compound & symmetry & system & theory & remark & result \\
\hline
Gd3Y13O23 & P1, no. 1 & - & r2SCAN meta-GGA & the magnetic order is undecided & maximum on-site magnetic moment 6.87 Bohr magnetons; saturation magnetization 0.13 T; energetic preference for ferromagnetism over the lowest-lying alternative ordering -16 meV per magnetic atom \\
O1-CoO2 & P-3m1, no. 164 & double counting: following, kelvin: 600 & PBEsol+DMFT at 600 K, paramagnetic & - & DMFT band gap in the paramagnetic phase 0.0 eV; mass enhancement m*/m from DFT+DMFT 2.00; γ per formula unit (DMFT) 19.9 mJ/(mol K²); maximum persistent local moment μ_loc (one Cartesian component, paramagnetic DMFT) 0.70 Bohr magnetons; maximum instantaneous local moment along a single axis (DMFT) 1.57 Bohr magnetons \\
SnSb2Se3S & P2_1/m, no. 11 & - & r2SCAN+rVV10 & - & calculated min. direct gap 0.88 eV \\
V3W2C3 & I4/mmm & (001) surface & GGA-PBEsol & - & surface energy γ 2.14 J/m² \\
LiCuIn2Te4 & I-4, no. 82 & - & r2SCAN+rVV10 & - & bulk elastic modulus 38 GPa \\
Ti6MnGe & R-3m, no. 166 & - & r2SCAN meta-GGA & - & density 5.30 g/cm3; formation energy with respect to competing phases 109 meV/atom; cohesive energy per atom 4.58 eV/atom; DOS at EF 0.58 per eV per atom \\
B5AsN4 & P1 & - & r2SCAN+rVV10 & - & average volume per atom 9.7 Å^3/atom \\
Li5BiO & Pna2_1, no. 33 & - & r2SCAN+rVV10 & - & formation energy per atom -1.20 eV/atom \\
chalcopyrite-type CuPN2 & - & - & derived from r2SCAN and from AFQMC on cohesion (with the RPA's size correction) & - & AFQMC cohesive energy density 0.47 eV/Å³ \\
Ba2Fe3O6(O2) & I-42m, no. 121 & - & the RPA on the spins' coupling (on r2SCAN+U's orbitals) & - & E_AFM − EFM (RPA) -340 meV per magnetic atom; RPA superexchange coupling across one anion -85.1 meV \\
NiO2 & Pa-3, no. 205 & - & r2SCAN+U & - & average volume per atom 9.1 Å^3/atom \\
NiPd2 & P-3m1, no. 164 & - & r2SCAN+rVV10 & - & formation energy per atom -0.01 eV/atom \\